Formula	Symmetry	System	Functional	Remark	Result
zinc blende CdS	-	substitutional ruthenium impurity at the cadmium site (Ru<sub>Cd</sub>)	DFT-r2SCAN	-	nearest-neighbor Ru-S distance (charge state +1) 2.30 Å; displacement of Ru from the lattice site in charge state +1 0.09 Å
clean NiAl(110) with adsorbed SiH<sub>2</sub>Cl<sub>2</sub>	-	coverage 1.08 per nm², intact	r²SCAN+rVV10	this method missed its lab check; partly dissociated, with a bond stretched by over 18%	adsorption energy, defined as E(adsorbate/surface) − E(surface) − E(free adsorbate) -1.31 eV
Cl on O's site in amorphous In-Ga-Zn oxide (In:Ga:Zn = 1:1:4)	-	mean over sites, Fermi level at the conduction band minimum, against ½Cl2 and ½O2	HISS	a learned potential made the glass; not checked against measurements	formation energy of the defect in the +1 charge state 1.87 eV
surface reaction SiH<sub>2</sub>I* → SiH<sub>2</sub>* + I* on the Si-terminated PtSi(011) surface (axes b < a < c)	-	-	rev-vdW-DF2	this method missed its lab check	E<sub>TS</sub> − E<sub>IS</sub>, with the adsorbed reactant as initial state 0.21 eV
Nb_4 cluster supported on a MoS<sub>2</sub> monolayer	-	lowest form found, unreacted with the surface	rev-vdW-DF2	the same calculation in r2SCAN+rVV10 missed its lab check; rests on an intact structure that is metastable against reacting with the surface	average adatom–adatom binding energy per atom of the cluster, isolated-adatom reference (positive = attractive) 2.02 eV; energy to remove one atom from the cluster as an isolated adatom 2.69 eV; formation energy per atom relative to the bulk metal 2.38 eV; E_2 + E_2 − E<sub>N</sub> (adsorbed clusters, N the total number of atoms) 3.08 eV
AbbA CaB stacking configuration of the parallel PtS<sub>2</sub>-on-GaS bilayer	-	sites lettered from the bottom, anions in capitals, strained to a common lattice	optB86b-vdW	not checked against measurements; sensitive to the choice of valence shells	stacking energy relative to AbbA BcA 3.56 meV per unit cell; vdW gap d<sub>vdW</sub> (atomic plane to atomic plane) 3.006 Å
OsAl	Pm-3m	0.2 at.% excess Os	r²SCAN + transition-state theory with r²SCAN vibrations	this method missed its lab check on diffusion in compounds; a lower path may exist; uses lower magnetic states in which it wasn't relaxed	Arrhenius activation energy of the Al net-transport diffusion coefficient (not the tracer one) at 300 °C 4.12 eV; log₁₀ of the Al diffusivity for net mass transport (not the tracer diffusivity) in cm²/s at 100 °C -62.0; log₁₀ of the Al diffusivity for net mass transport (not the tracer diffusivity) in cm²/s at 300 °C -42.6; log₁₀ of the Al diffusivity for net mass transport (not the tracer diffusivity) in cm²/s at 400 °C -37.2; frequency factor D<sub>0</sub> for net Al transport (not the tracer value) 4e-07 cm²/s; diffusion activation volume of Al, net mass transport rather than tracer 0.71 atomic volumes
gaseous Ir(dmae)	-	name: (2-dimethylaminoethoxo)iridium	ωB97M-V//ωB97X-D3(BJ)	-	ground-state 2S + 1 value 1
dissociative electron attachment to gas-phase VH<sub>2</sub> yielding VH⁻ + H	-	-	ωB97M-V//ωB97X-D3(BJ)	not checked against measurements	thermodynamic energy threshold E<sub>thr</sub> at 0 K 1.98 eV
diamond-cubic Ge	Fd-3m	Ag on Ge's site, net spin 2 μB at charge -1 and 1 μB at charge -2	DD-r²SCAN	the spin is unsure; such values missed their lab check	Franck–Condon relaxation energy in charge state -1 after a vertical transition from charge state -2 0.06 eV; dimensionless Huang–Rhys coupling constant S for the defect relaxing in charge state -1 from its charge -2 geometry 6.8; effective mode energy in charge state -1, one-dimensional -1/-2 configuration coordinate 8 meV; Franck–Condon relaxation energy in charge state -2 after a vertical transition from charge state -1 0.07 eV; dimensionless Huang–Rhys coupling constant S for the defect relaxing in charge state -2 from its charge -1 geometry 6.6; effective mode energy in charge state -2, one-dimensional -1/-2 configuration coordinate 11 meV
Si	-	lithium interstitial defect (Li<sub>i</sub>), charge +1, Td symmetry	DFT-r2SCAN	-	average Li–Si bond length (4 bonds of the defect Li, 64-site supercell, single k-point) 2.439 Å; net integrated spin magnetization 0 μ_B
diamond (C)	-	zirconium interstitial defect (Zr<sub>i</sub>), in the lowest form on its migration path	DFT-HSE06	depends on the cell's size; the same calculation in r2SCAN missed its lab check	relaxation volume of the defect with charge 0 27.2 Å^3
the aqueous cleavage of the In-As bond of InCl2(H2O)-AsH2 (a cluster model of InAs) by acid hydrolysis with H3O⁺	-	3 further explicit waters, etchant at 1 mol/L, hydrolysis	ωB97M-V/SMD//B3LYP-D4	this method missed its lab check; the vibrations don't confirm a saddle; includes the metal's uptake of water; the metal may hold too few waters	ΔG(isolated reactants → transition state 2) for cleavage of the In–As bond at 25 °C 34.4 kJ mol⁻¹
MoO<sub>2</sub>Cl<sub>2</sub> on Mo(110) with 23.2 preadsorbed B atoms per nm²	-	1.12 nm² cell	r²SCAN+rVV10//rev-vdW-DF2	the same calculation in rev-vdW-DF2 missed its lab check on clean surfaces; it may split as it lands	change in adsorption energy relative to the clean surface (positive = weaker binding) 3.66 eV
GaAs	-	fluorine interstitial defect (F<sub>i</sub>), charge -1, no free-carrier scattering, 1e20 defects/cm³	PBEsol (partly with r²SCAN force constants) + T-matrix and Boltzmann transport	the same calculation in r2SCAN missed its lab check on dopants that give free carriers; the defect's scattering is probably a little low	average rate of phonon scattering by defects at 0.5 THz 0.053 ns⁻¹; average rate of phonon scattering by defects at 1 THz 5.9 ns⁻¹; average rate of phonon scattering by defects at 1.5 THz 21 ns⁻¹; average rate of phonon scattering by defects at 2 THz 46 ns⁻¹; average rate of phonon scattering by defects at 3 THz 30 ns⁻¹; average rate of phonon scattering by defects at 4 THz 12 ns⁻¹
the gas-phase addition MoO2F2 + SiH2Cl2 → MoO(SiH2ClO)ClF2	-	-	ωB97X-D3(BJ)	-	Hirshfeld partial charge on the Mo atom of the first reactant 1.10 e; length of the reacting Si–Cl bond in the second reactant 2.04 Å; Si-Cl Mayer BO (reacting bond, reactant 2) 1.18; charge on the silicon centre in the second reactant by Hirshfeld partitioning 0.35 e
Ru(0001) with 4.0 Cl per nm² on its terrace	-	etch step *RuOCl2 + *Cl → RuOCl3(g) (the Ru is an adatom, and takes Cl from the terrace), 1.01 nm² cell	r²SCAN+rVV10	not checked against measurements; the open-shell product is less sure	ΔE<sub>rxn</sub> (to separated products) 6.06 eV; energy of the desorbed gaseous product relative to its adsorbed state 5.64 eV; desorption energy of the gas-phase product from its most stable adsorbed configuration found 6.13 eV
a-InGaZnO (In:Ga:Zn = 5:1:6)	-	O atom (neighbours In at 2.05 Å (which has 3 O), In at 2.10 Å (6 O), In at 2.19 Å (6 O); 3.58 Å from the defect) at an O vacancy holding one H (charge 0; as H on metal; the missing O was bonded to 2 In and 2 Zn; nearest metals In at 2.0 Å, Zn at 2.0 Å, In at 2.2 Å, Zn at 2.7 Å and Ga at 3.6 Å)	LAK on r²SCAN geometries	not checked against measurements; a learned potential made the glass; this form is never the stable one in HSE06	A<sub>iso</sub>(¹⁷O) -38.9 MHz; smallest-magnitude principal value of the ¹⁷O hyperfine tensor -26.3 MHz; intermediate-magnitude principal value of the ¹⁷O hyperfine tensor -26.6 MHz; largest-magnitude principal value of the ¹⁷O hyperfine tensor -63.7 MHz
H interstitial in amorphous In-Ga-O (In:Ga = 1:1)	-	180-atom sample no. 2	HSE06 + transition-state theory with r²SCAN prefactors	a learned potential made the glass; the activation energy is too high, to judge by measurements; the highest saddle's energy is only estimated	E<sub>a</sub> from an Arrhenius fit of the defect diffusivity over 100–400 °C, charge state +1 1.31 eV; log10 of the pre-exponential factor of the diffusion coefficient in cm²/s, q = +1, from 100 to 400 °C -1.1
reactant complex of the gas-phase protolysis Pt(CH3)2(cod) + HCOOH → Pt(HCOO)(CH3)(cod) + CH4	-	singlet; cod: 1,5-cyclooctadiene	ωB97X-D3(BJ)	-	ΔS(298 K, 1 bar) relative to separated reactants -149.4 J/(mol K); net charge of the first reactant fragment from Hirshfeld population analysis 0.04 e
reaction TiCpCl3* + H* → TiCpCl2* + HCl* on Si-terminated C49-TiSi2(021) (axes a < c < b)	-	-	r²SCAN+rVV10//rev-vdW-DF2	the same calculation in rev-vdW-DF2 missed its lab check; only an estimate, as no saddle converged	ΔE‡ from the separately adsorbed reactants 1.29 eV
the reaction HCHO* → CH2* + O* on Co/Si-terminated CoSi(100)	-	-	harmonic transition-state theory on RPBE//rev-vdW-DF2	-	base-10 logarithm of the forward reaction rate constant in s⁻¹ at 200 °C 7.1; base-10 logarithm of the forward reaction rate constant in s⁻¹ at 300 °C 8.1; base-10 logarithm of the forward reaction rate constant in s⁻¹ at 400 °C 8.9; common logarithm of the rate constant of the back reaction in s⁻¹ per site, at 300 °C and unit coverages 4.7; log10 of the reaction probability per gas-surface collision at 300 °C -2.4
As in place of one Si atom 4.4 Å below the Si-terminated tetragonal WSi2(112) surface	-	-	RPBE on rescaled rev-vdW-DF2 geometries	the same calculation in rev-vdW-DF2 missed its lab check on pure metals	formation energy of substitutional As at the Si site relative to AsH<sub>3</sub>(g) − 3/2 H<sub>2</sub>(g) and Si(s) 0.45 eV
two-atom system of uncharged He and Nb in free space	-	lowest electronic state found, spin-unrestricted	scalar-relativistic ωB97M-V	unlike r2SCAN's	N↑ − N↓ at 0.45 Å separation 1; N↑ − N↓ at 0.5 Å separation 1; N↑ − N↓ at 0.6 Å separation 1; N↑ − N↓ at 0.7 Å separation 1; N↑ − N↓ at 0.8 Å separation 1; N↑ − N↓ at 0.9 Å separation 1